First-principles data

intermetallic NiTi(001) slab (P2_1/m), 4.6 Å slab by PBEsol+DMFT => largest lasting moment of a d shell in the paramagnet 0.194 μB, largest instantaneous moment of a d shell 1.669 μB, mass enhancement of the quasiparticles 1.267
intermetallic Zr2IrCo (R-3m) by PBEsol+DMFT => largest lasting moment of a d shell in the paramagnet 0.821 μB, largest instantaneous moment of a d shell 1.552 μB